According to r2SCAN on HSE06 geometries, a carbon dopant on an oxygen site neighboring a lithium interstitial defect in monoclinic hafnium(IV) oxide (charge 0, spin 1/2, on the O site with 4 Hf at a mean 2.20 Å, about C1 symmetry, nucleus: O with 3 Hf at 2.04 to 2.15 Å, 2.9 Å from the atom with the most spin) (remark: the sign means little, as η is near 1) has an eQV_zz/h at the ¹⁷O nucleus of -0.57 MHz.
At the r2SCAN+rVV10 level, the reaction OH* + AcOH → OAc* + H2O (surface group's replacement) on OH-terminated α-cristobalite SiO2(101) with 4.9 OH nm⁻² as single silanols (simulation cell of area 1.63 nm²) shows a post-reaction HOMO level of the slab relative to E_vac (any gaseous by-product removed) of -7.61 eV, a slab LUMO energy relative to vacuum after the reaction step (any gaseous product removed) of -1.77 eV and a change in outward dipole moment per cell from the pre-reaction to the post-reaction surface (any gaseous product removed) of 0.25 e Å.